Simulation summary

| Formula | Case | Theory | Remark | Result |
|---|---|---|---|---|
| Si36N22C28H54 model of a-SiCN:H at 39 at% H | reaction Si-C + HF → Si-F + H-C of one molecule with one Si-C bond, for a representative 1.91 Å bond between the Si under attack (bound to 1 N, 3 C) and the leaving-group C (bound to 4 Si, at 99°, 102° and 108° to the bond) | rev-vdW-DF2 on r2SCAN+rVV10 geometries | barely checked against measurements; the glass is a bond-switching model; probably about 0.2 eV too low, to judge by coupled cluster on molecules | E_TS (vs. free gas + empty glass) 1.56 eV; activation energy relative to the molecule's lowest-energy state next to the bond 1.92 eV |
| bare (0001) face of cobalt | reaction [C4H9S]* + Ru(EtCp)2 → EtCp* + [C4H9S]Ru(EtCp) (Ru(EtCp)2 = bis(ethylcyclopentadienyl)ruthenium) at a full inhibitor layer of butanethiol (bound by BuSH → C4H9S* + ½ H2; 6.1 per nm²), 1.47 nm² supercell | r2SCAN+rVV10 | not checked against measurements; a structure isn't fully relaxed; a surface atom is drawn up, over an unknown barrier; an inhibitor lifts off the surface, over an unknown barrier; from a constrained structure, not a true saddle | apparent activation energy relative to the separated reactants 6.52 eV; ΔE‡ (from the adsorbed state) 7.02 eV |
| a-SiO2 (4.1 OH/nm²) | reaction O-[C4H12NSi]* + Ta(NMe2)5 → O-Ta(NMe2)4* + [C4H12NSi]NMe2 (Ta(NMe2)5 = pentakis(dimethylamido)tantalum) at a full inhibitor layer of bis(dimethylamino)dimethylsilane (bound by SiMe2(NMe2)2 + H* → SiC4H12N* + C2H7N; 2.1 per nm²), less one molecule per cell,, 1.45 nm² supercell | ωB97M-V//r2SCAN+rVV10 | not checked against measurements; from a constrained structure, not a true saddle; one patch of a glass that a learned potential made; the reference layer relaxed to a lower form; the slab has a lower form | apparent activation energy relative to the separated reactants 0.64 eV; ΔE‡ (from the adsorbed state) 1.61 eV |
| bare (110) face of tungsten | reaction HfCp(NMe2)3 → Hf(C5H5)(NMe2)2* + NMe2* (HfCp(NMe2)3 = (cyclopentadienyl)tris(dimethylamido)hafnium) at a full inhibitor layer of butylphosphonic acid (bound by BuPO3H2 → PC4H10O3* + ½ H2; 5.4 per nm²), less one molecule per cell,, 1.48 nm² supercell | rev-vdW-DF2//r2SCAN+rVV10 | not checked against measurements; a surface atom is drawn up, over an unknown barrier; from a constrained structure, not a true saddle; the inhibitors move aside, over an unknown barrier; the reference layer relaxed to a lower form | apparent activation energy relative to the separated reactants 9.19 eV; ΔE‡ (from the adsorbed state) 9.69 eV; inhibitor-induced shift in transition-state energy (inhibited minus uninhibited surface, each at its best site) 11.57 eV |
| hydroxylated monoclinic ZrO2(-111), with 4.5 bridging OH per nm² | reaction Ru(tmm)(CO)3 → Ru(tmm)(CO)2* + CO (Ru(tmm)(CO)3 = tricarbonyl(trimethylenemethane)ruthenium) at a full inhibitor layer of trimethoxy(propyl)silane (bound by Si(nPr)(OMe)3 + H* → SiC5H13O2* + CH4O; 2.3 per nm²), less one molecule per cell,, 1.33 nm² cell | rev-vdW-DF2//r2SCAN+rVV10 | not checked against measurements | apparent activation energy relative to the separated reactants 1.01 eV; ΔE‡ (from the adsorbed state) 1.88 eV; inhibitor-induced shift in transition-state energy (inhibited minus uninhibited surface, each at its best site) 0.09 eV; adsorbed-product state energy with respect to the isolated reactants 0.93 eV; ΔE_r for non-interacting reactants going to non-interacting products 0.93 eV |
| a-Al2O3 (7.2 OH/nm²) | reaction MoF6 → MoF5* + F* at a full inhibitor layer of acetic acid (bound by AcOH + OH* → C2H3O2* + H2O; 5.4 per nm²), less one molecule per cell,, 1.11 nm² supercell | optB88-vdW//r2SCAN+rVV10 | not checked against measurements; one patch of a glass that a learned potential made; the reference layer relaxed to a lower form; the slab has a lower form | apparent activation energy relative to the separated reactants 0.98 eV; ΔE‡ (from the adsorbed state) 1.63 eV; inhibitor-induced shift in transition-state energy (inhibited minus uninhibited surface, each at its best site) 2.61 eV |
| amorphous MoO3 with 4.1 OH per nm² (a model of molybdenum's native oxide) | reaction O-H* + Hf(NMe2)4 → O-Hf(NMe2)3* + HNMe2 (Hf(NMe2)4 = tetrakis(dimethylamido)hafnium) at a full inhibitor layer of acetic acid (bound by AcOH + OH* → C2H3O2* + H2O; 4.1 per nm²), less one molecule per cell,, 1.46 nm² cell | HSE06-D3(BJ)//r2SCAN+rVV10 | not checked against measurements; a structure isn't fully relaxed; from a constrained structure, not a true saddle; its electronic state is in doubt; one patch of a glass that a learned potential made; the reference layer relaxed to a lower form; the true top may be higher | apparent activation energy relative to the separated reactants -1.70 eV; ΔE‡ (from the adsorbed state) 0.16 eV |
| bare C54 TiSi2(001) surface | reaction [CH3O]* + Ru(tmm)(CO)3 → [CH3O]Ru(tmm)(CO)2* + CO (Ru(tmm)(CO)3 = tricarbonyl(trimethylenemethane)ruthenium) at a full inhibitor layer of trimethoxy(propyl)silane (bound by Si(nPr)(OMe)3 → SiC5H13O2* + CH3O*; 1.3 per nm²), 1.57 nm² supercell | rev-vdW-DF2//r2SCAN+rVV10 | not checked against measurements; a higher saddle may lie on the way; a spectator ligand has slipped on or left its metal; an unconfirmed saddle; the slab has a lower form | apparent activation energy relative to the separated reactants 0.49 eV; ΔE‡ (from the adsorbed state) 1.09 eV |
| borophosphosilicate glass with three B and two P to 14 Si (modelled as Si28B6P4O75) | reaction B-O + NH3 → B-NH2 + H-O of one molecule with one B-O bond, at one 1.37 Å bond picked for a low transition state, with the attacked B bonded to 3 O, and the leaving O to 1 B and 1 Si at an angle of 144° to the bond | rev-vdW-DF2 on r2SCAN+rVV10 geometries | barely checked against measurements; the glass is a bond-switching model; other bonds change too; probably about 0.2 eV too low, to judge by coupled cluster on molecules; the highest of 3 saddles | E_TS (vs. free gas + empty glass) 0.14 eV; activation energy relative to the molecule's lowest-energy state next to the bond 0.59 eV |
| a-Si3N4 surface bearing 4.3 NH2 groups and 4.3 NH groups per nm² | reaction N-H* + HfCl4 → N-HfCl3* + HCl at a full inhibitor layer of benzotriazole (bound by benzotriazole + NH2* → C6H4N3* + NH3; 3.4 per nm²), less one molecule per cell,, 1.16 nm² supercell | rev-vdW-DF2//r2SCAN+rVV10 | not checked against measurements; from a constrained structure, not a true saddle; its edge-sharing tetrahedra may be unusually reactive; one patch of a glass that a learned potential made; the slab has a lower form | apparent activation energy relative to the separated reactants 0.11 eV; ΔE‡ (from the adsorbed state) 1.19 eV; inhibitor-induced shift in transition-state energy (inhibited minus uninhibited surface, each at its best site) 1.18 eV |
| clean (100)-oriented TiN surface | reaction SiPh(OMe)3 → C9H13O3Si* + H* (by C-H scission, with the H going to the surface's N; SiPh(OMe)3 = trimethoxy(phenyl)silane), 1.16 nm² supercell | optB88-vdW//r2SCAN+rVV10 | r2SCAN+rVV10 missed its lab check on barriers | apparent activation energy relative to the separated reactants -0.83 eV |
| bare (111) face of copper | reaction Hf(NMe2)4 → C8H23HfN4* + H* (by C-H scission; Hf(NMe2)4 = tetrakis(dimethylamido)hafnium) at a full inhibitor layer of hexanethiol (bound by HexSH → C6H13S* + ½ H2; 6.1 per nm²), less one molecule per cell,, 1.48 nm² supercell | optB88-vdW//r2SCAN+rVV10 | not checked against measurements; a structure isn't fully relaxed; a surface atom is drawn up, over an unknown barrier; from a constrained structure, not a true saddle; includes a rearrangement of the surface; the inhibitors move aside, over an unknown barrier | apparent activation energy relative to the separated reactants 1.96 eV; ΔE‡ (from the adsorbed state) 2.78 eV |
| bare Ru(0001) | reaction Ru(EtCp)(NC4H4) → C11H12NRu* + H* (by C-H scission; Ru(EtCp)(NC4H4) = (ethylcyclopentadienyl)(pyrrolyl)ruthenium) at a full inhibitor layer of acetic acid (bound by AcOH → C2H3O2* + ½ H2; 7.6 per nm²), 1.57 nm² cell | rev-vdW-DF2//r2SCAN+rVV10 | not checked against measurements; an inhibitor lifts off the surface, over an unknown barrier; from a constrained structure, not a true saddle; includes a rearrangement of the surface; the inhibitors move aside, over an unknown barrier | apparent activation energy relative to the separated reactants 5.82 eV; ΔE‡ (from the adsorbed state) 6.28 eV; inhibitor-induced shift in transition-state energy (inhibited minus uninhibited surface, each at its best site) 8.89 eV |
| Cu2O(100) with bridging OH at an areal density of 5.6/nm², standing in for copper's native oxide | reaction O-H* + Hf(NMe2)4 → O-Hf(NMe2)3* + HNMe2 (Hf(NMe2)4 = tetrakis(dimethylamido)hafnium) at a full inhibitor layer of aniline (bound by aniline + OH* → C6H6N* + H2O; 4.2 per nm²), less one molecule per cell,, 1.43 nm² supercell | optB88-vdW//r2SCAN+rVV10 | not checked against measurements | apparent activation energy relative to the separated reactants 0.34 eV; ΔE‡ (from the adsorbed state) 1.51 eV; adsorbed-product state energy with respect to the isolated reactants 0.03 eV; ΔE_r for non-interacting reactants going to non-interacting products -0.43 eV |
| a-HfO2 (6.7 OH/nm²) | reaction [C4H4N]* + Hf(NMe2)4 → NMe2* + [C4H4N]Hf(NMe2)3 (Hf(NMe2)4 = tetrakis(dimethylamido)hafnium) at a full inhibitor layer of pyrrole (bound by pyrrole + OH* → C4H4N* + H2O; 3.3 per nm²), 1.19 nm² supercell | r2SCAN+rVV10 | not checked against measurements; from a constrained structure, not a true saddle; one patch of a glass that a learned potential made; the constraint may raise the top | apparent activation energy relative to the separated reactants 0.39 eV; ΔE‡ (from the adsorbed state) 1.37 eV |
| a-Ta2O5 (4.7 OH/nm²) | reaction O-[C5H13O2Si]* + Hf(NMe2)4 → O-Hf(NMe2)3* + [C5H13O2Si]NMe2 (Hf(NMe2)4 = tetrakis(dimethylamido)hafnium) at a full inhibitor layer of trimethoxy(propyl)silane (bound by Si(nPr)(OMe)3 + H* → SiC5H13O2* + CH4O; 1.6 per nm²), 1.27 nm² supercell | ωB97M-V//r2SCAN+rVV10 | not checked against measurements; an unconfirmed saddle; one patch of a glass that a learned potential made; the slab has a lower form | apparent activation energy relative to the separated reactants 0.51 eV; ΔE‡ (from the adsorbed state) 1.49 eV |